Compound, Case, Theory, Remark, Result
"SiO2 (amorphous, surface OH: 4.1 nm⁻²)", "band of the bend of OH bonded to Si (mixed with the Si-O stretch of OH bonded to Si; the highest in wavenumber of 3 such; one mode per cell) at the reacting site after the step O-H* + O-MoCl4* → (O)2MoCl3* + HCl (earlier: MoCl5 binds at O-H and loses Cl as HCl), supercell cross-section 1.5 nm²", r²SCAN+rVV10, "not checked against measurements; one small patch, and a learned potential made the glass; the product may have lower forms", surface-normal component of the infrared intensity per cell 41 km/mol
(0001) surface of β-Si3N4 bearing 6.0 NH2 and 6.0 NH per square nanometer, "band of the bend of CH bonded to two C and Ru (the 4th highest in wavenumber of 4 such; 5 modes per cell) at the reacting site after the step N-H* + RuCp2 → N-Ru(C5H5)* + CpH, supercell cross-section 1.5 nm²", DFT-PBEsol, "not checked against measurements; the product may have lower forms; rough, from few k-points", "absolute IR intensity A per cell (E ∥ surface, both directions summed) 110 km/mol"
adsorbate-free Si(100) with tilted dimers in a p(2×2) arrangement, "band of the N-C stretch of CH2 bonded to C and N (mixed with the C-C stretch of CH3 bonded to C; the lower in wavenumber of 2 such; 2 modes per cell) at the reacting site after the step Hf(NEtMe)4 → Hf(NEtMe)3* + NEtMe*, supercell cross-section 1.2 nm²", DFT-PBEsol, not checked against measurements; the product may have lower forms, surface-normal component of the infrared intensity per cell 4.3 km/mol